| crystal | space group | system | theory | remark | result |
|---|---|---|---|---|---|
| Ga3AlN2As2 | Cm | - | r²SCAN | - | shortest Ga–neighbor distance in the first coordination shell 1.959 Å; d_max from Ga to its first coordination shell 2.436 Å |
| SrCa2Ga4 | Immm | under biaxial strain of +3.6% in the (001) plane | r²SCAN | doubtful: the k-mesh, or the interpolation on it, may be too coarse | shortest Ga–neighbor distance in the first coordination shell 2.536 Å |
| NaGaAs | C2/m | - | HSE06 | - | shortest Ga–neighbor distance in the first coordination shell 2.516 Å; d_max from Ga to its first coordination shell 2.612 Å |
| LiGaSSe | I212121 | under biaxial strain of -3% in the (010) plane, other dimensions fixed | HSE06 | doubtful: two programs disagree under PBEsol | shortest Ga–neighbor distance in the first coordination shell 2.274 Å |
| In2Ga2S3Se | Cm | - | r²SCAN+D3(BJ) | - | shortest Ga–neighbor distance in the first coordination shell 2.305 Å; d_max from Ga to its first coordination shell 2.620 Å |
| ScGaAl2N4 | Pm | - | r²SCAN | - | shortest Ga–neighbor distance in the first coordination shell 1.943 Å; d_max from Ga to its first coordination shell 1.998 Å |
| Sc2GaAlN4 | C2/m | - | r²SCAN | - | shortest Ga–neighbor distance in the first coordination shell 2.144 Å; d_max from Ga to its first coordination shell 2.145 Å |
| Sc2AgGa3 | Pmm2 | - | r²SCAN | doubtful: two programs disagree under PBEsol | shortest Ga–neighbor distance in the first coordination shell 2.511 Å |